First-principles data

* ordered Hf0.25Zr0.75N (P-6m2, #187), (11-20) face, 6.3 Å thin film: DFT-PBEsol surface energy 2.76 J/m²
* Nb3AsP2 (Imm2), (010) surface, 15.2 Å film: AM05 (remark: doubtful: it includes the strain energy of another functional's geometry) surface energy 2.70 J/m²
* SrCu2Ga (R-3m), (11-20) surface, 8.5 Å film: PET-OMat-S (machine-learned potential) surface energy 0.87 J/m²
* PtCuGaAs (P3m1), (11-20) surface, 5.7 Å film: DFT-PBEsol surface energy 1.09 J/m²
* cubic Cs2ZrI6, (1 1 1) face, 6.7 Å thin film: SCAN (remark: doubtful: it includes the strain energy of another functional's geometry) surface energy 0.07 J/m²
* Bi2O2Se (I4/mmm, #139), (1 0 0) face, 7.9 Å thin film: PET-MAD-S 1.6 (machine-learned potential) surface energy 0.54 J/m²
* ordered InP0.75As0.25 (Cm, #8), (0 1 0) face, 8.4 Å thin film: DFT (r2SCAN) surface energy 0.59 J/m²
* FeB-type TiSi (Pnma, #62), (0 0 1) face, 5.0 Å thin film: DFT-PBEsol surface energy 2.65 J/m²
* ZrNiSi2 (Pmn21, #31), (0 1 0) face, 11.4 Å thin film: DFT-PBE surface energy 2.04 J/m²
* InGaAl2P4 (P3m1), (11-20) surface, 5.9 Å film: SCAN (remark: doubtful: it includes the strain energy of another functional's geometry) surface energy 0.86 J/m²
* PtCu (P4mm, #99), (1 1 0) face, 5.8 Å thin film: DFT (LDA) surface energy 2.38 J/m²
* Fe2P-type Pt2Ge, (10-10) face, 17.6 Å thin film: DFT-PBEsol surface energy 1.60 J/m²
* rutile-type ZrO2, (0 0 1) face, 6.5 Å thin film: MACE-MPA-0 (machine-learned potential) surface energy 1.21 J/m² [measured: ZrO2 (monoclinic, P21/c): mean surface energy 2.9 J/m² (surface enthalpy, hydrated surface, averaged over facets, calorimetry on nanoparticles)]
* IrCu (P-6m2, #187), (11-20) face, 8.0 Å thin film: DFT (LDA) (remark: doubtful: it includes the strain energy of another functional's geometry) surface energy 2.66 J/m²
* Ni, (0 0 1) face, 3.5 Å thin film: MEAM (force field) surface energy 1.93 J/m² [measured: Ni (Fm-3m): mean surface energy 2.28 J/m² (solid-vapor surface)]
* LiAlBr4 (Cmmm), (100) surface, 16.8 Å film: PW91 (remark: doubtful: it includes the strain energy of another functional's geometry) surface energy 0.33 J/m²
* MoFeAl6 (C2/m), (010) surface, 7.3 Å film: SevenNet-l3i5 (machine-learned potential) surface energy 1.50 J/m²
* Al3PAs2 (Imm2, #44), (0 1 0) face, 12.0 Å thin film: LAK (remark: doubtful: it includes the strain energy of another functional's geometry) surface energy 0.90 J/m²
* Sc3C2F (P-3m1, #164), (11-20) face, 9.9 Å thin film: vdW-DF2 (remark: doubtful: it includes the strain energy of another functional's geometry) surface energy 2.06 J/m²
* FeCoPd (I4mm, #107), (1 0 0) face, 5.6 Å thin film: PET-OMat-S (machine-learned potential) surface energy 1.77 J/m²
* ordered W0.8Mo0.2 (C2/m, #12), (1 1 0) face, 8.5 Å thin film: DFT (r2SCAN) (remark: doubtful: it includes the strain energy of another functional's geometry) surface energy 3.73 J/m²
* Ni3Fe (Pmmn, #59), (1 0 0) face, 6.0 Å thin film: MACE-MPA-0 (machine-learned potential) surface energy 2.09 J/m²
* PbBi (P4/mmm), (110) surface, 10.0 Å film: DFT-PBEsol (remark: doubtful: it includes the strain energy of another functional's geometry) surface energy 0.48 J/m²
* beta-Si3N4, (0001) face, 7.3 Å thin film: DFT-PBE (remark: doubtful: it includes the strain energy of another functional's geometry) surface energy 2.70 J/m² [measured: Si3N4 (phase not stated): mean surface energy 1.8 J/m² (clean powder)]
* Ga2AlPAs2 (Imm2, #44), (0 1 0) face, 8.0 Å thin film: DFT-PBE surface energy 0.65 J/m²
* V2MnFe (P4/mmm), (110) surface, 4.0 Å film: DFT (r2SCAN) (remark: doubtful) surface energy 3.30 J/m²
* Cd3SeS2 (Imm2, #44), (1 0 0) face, 4.2 Å thin film: DFT (r2SCAN) surface energy 0.36 J/m²
* ZnTe, (1 1 0) face, 10.9 Å thin film: bond-order (force field) surface energy 0.74 J/m² [measured: surface energy 0.56 J/m² ((110) face, fracture energy, fracture experiments)]
* gamma-TiAl (P4/mmm, #123), (1 1 0) face, 10.0 Å thin film: DFT (r2SCAN) (remark: doubtful: it includes the strain energy of another functional's geometry) surface energy 1.77 J/m²
* Sc2O3 (R-3c), (0001) surface, 9.6 Å film: MACE-MPA-0 (machine-learned potential) surface energy 1.34 J/m²
* monoclinic Ga2O3, (1 0 0) face, 17.7 Å thin film: DFT (LDA) surface energy 0.75 J/m²
* Heusler FeCo2Ge, (1 1 0) face, 6.0 Å thin film: DFT-PBEsol surface energy 1.95 J/m²